DFT results

- Rb$_{2}$SiCl$_{6}$ (Fm-3m): N12 atomic volume 27.7 Å^3/atom
- IrLa$_{6}$O$_{12}$ (R-3): HSE06 net magnetic moment μ 0.16 μ_B/atom
- ZrV4Mo3 (P4/mmm): PET-OMat-S (machine-learned potential) bulk elastic modulus 174 GPa
- MnW$_{3}$ (Fm-3m): HSE06 calculated bandgap energy 0.00 eV